Computed values

Crystal & Space group & System & Method & Remark & Result \\
\hline
tetragonal B2NP & P-4m2, tetragonal & - & PET-OMAD-S (machine-learned potential) & - & elastic stiffness constant C44 229.1 GPa; Hill-averaged Poisson ratio 0.172; Vickers hardness (empirical model) 28.35 GPa; isotropic aggregate VP 12.18 km s⁻¹; polycrystalline shear wave velocity 7.667 km s⁻¹; Debye temperature from elastic wave velocities 1224 K \\
rhombohedral HgZn4S4Te & R3m, rhombohedral & - & DFT (PBEsol) & - & Voigt–Reuss–Hill shear modulus 25.69 GPa; VRH Young's modulus 68.17 GPa; elastic stiffness constant C11 99.00 GPa; elastic stiffness constant C12 49.93 GPa; elastic stiffness constant C13 42.01 GPa; elastic stiffness constant C33 125.0 GPa \\
tetragonal Ac2SeSBr2 & P-4m2, tetragonal & +1.5% biaxial strain in the (001) plane, other dimensions held & r2SCAN meta-GGA & - & lowest zone-center optical phonon frequency (negative if imaginary) 48.51 cm⁻¹; ε∞ (isotropic average) 4.489; long-wavelength refractive index n∞ averaged over polarisation directions 2.119; birefringence Δn (ne − no) -0.111 \\
HfZr2SiO8 & I-42m & - & r2SCAN meta-GGA & - & calculated minimum vertical band gap 5.004 eV \\
tetragonal Sr2HfSe4 & I4/mmm, tetragonal & on the lattice of Ba2HfSe4 & HSE06 hybrid DFT & - & mean NN distance 2.773 Å; ⟨dNN⟩ (Sr site, 9-fold coordination) 3.519 Å \\
triclinic NbRuNiCu & P-1, triclinic & - & HSE06 hybrid DFT & - & mean atomic volume 13 A^3/atom \\
rhombohedral Y2RuCo3 & R-3m, rhombohedral & on the lattice of Sc2RuCo3 & DFT (PBEsol) & without LO-TO splitting & highest phonon wavenumber at q = 0 (without LO–TO splitting) 330 cm⁻¹ \\
tetragonal MnPtNi2 & P4/mmm, tetragonal & - & SevenNet-0 (machine-learned potential) & - & mean atomic volume 13 A^3/atom \\
tetragonal InGa2AlAs4 & I-4, tetragonal & - & DFT (PBEsol) & - & calculated band gap Eg 0.6 eV \\
cubic Nb2WMo & Fm-3m, cubic & - & DFT (PBEsol) & - & density of states within about 0.2 eV of the Fermi energy 0.574 states/eV per atom; ⟨vF⟩ 8.309 10⁵ m/s; Voigt–Reuss–Hill shear modulus 89.76 GPa; VRH Young's modulus 239.7 GPa; elastic stiffness constant C11 405.9 GPa; elastic stiffness constant C12 160.2 GPa \\
cubic ScLiZnAl & F-43m, cubic & - & r2SCAN meta-GGA & - & density of states within about 0.2 eV of the Fermi energy 0.350 states/eV per atom; ⟨vF⟩ 6.252 10⁵ m/s \\
tetragonal HfRu2As2 & I4/mmm, tetragonal & - & DFT (PBEsol) & without LO-TO splitting & highest phonon wavenumber at q = 0 (without LO–TO splitting) 354 cm⁻¹ \\